| Formula | Symmetry | Case | Method | Result |
|---|---|---|---|---|
| ordered Ta0.5Nb0.5Mo5 | C2/m, monoclinic | - | PBEsol | longitudinal speed of sound in a polycrystal 6.226 km/s; transverse speed of sound in a polycrystal 3.280 km/s; elastic Debye temperature 436.5 K |
| ZrNbB4 | Pmma, orthorhombic | superlattice with a 2 + 2 repeat | PBEsol | bulk modulus 274 GPa |